| crystal | case | functional | TS bond distance Si-Ge, shorter of the two bonds formed in the reaction [angstrom] | TS bond distance Si-Ge, longer of the two bonds formed in the reaction [angstrom] | d(Si–Si) at the TS (bond cleaved) [angstrom] | lower bound on the imaginary frequency of the transition state [cm-1] |
|---|---|---|---|---|---|---|
| adsorbate-free Ge(001)-(2×1) | reaction Si2H6(g) → SiH3* + SiH3* (dissociative adsorption; the two halves go to the two atoms of one dimer) at whichever two nearby dimer atoms give the lowest path (bare Ge and bare Ge), 2.56 nm² cell | r²SCAN+rVV10 | 2.54 | 2.56 | 2.57 | 259 |